{"formula": "(100)-oriented silicon with 8.5 × 10¹⁴ fluorine atoms/cm² added to its bare p(2×2) asymmetric-dimer surface", "case": "one impact of a neutral 25 eV Ar atom, incident along the normal, on a line that passes 0.78 Å from F 1.4 Å above the top and 0.24 Å from Si 0.1 Å below the top, slab at 0 K, depths below the host's highest atom, negative above it", "xc": "r²SCAN molecular dynamics", "remark": "one trajectory, not a mean", "slab KE at t = 68.4 fs [eV]": 16.05, "slab KE at t = 109.2 fs [eV]": 10.21, "slab KE at t = 151.1 fs [eV]": 4.67, "slab KE at t = 235.1 fs [eV]": 5.82, "slab KE at t = 277.1 fs [eV]": 7.52, "slab KE at t = 319.1 fs [eV]": 5.43}